Calculated properties

FeMnMgS3 in P3m1 / r2SCAN+rVV10 / density: 3.82 g/cm³ / energy above competing phases: 72 meV/atom / cohesive energy: 4.28 eV/atom
WPtO4 in Cmcm, non-spin-polarized / HSE / formation energy: -1.38 eV per atom
N2S3Cl in Pbca / HSE06+D3 / calculated least direct gap: 1.94 eV / density: 2.37 g/cm³ / energy above competing phases: 419 meV/atom
Mn3CaGe in I4/mmm / r²SCAN / largest atomic moment: 3.94 μB / magnetisation: 0.06 T / size of the spin polarisation at Fermi level: 7 % / lead of parallel spins over the best other order: -268 meV per magnetic atom